DFT results

Crystal & Symmetry & Functional & net magnetization [Bohr magnetons per atom] \\
\hline
Na3Co2SbO6 & C2/m, No. 12 & r²SCAN+U & 0.50 \\
SrLa5In4 & P4/mmm, No. 123 & r2SCAN meta-GGA & 0.13 \\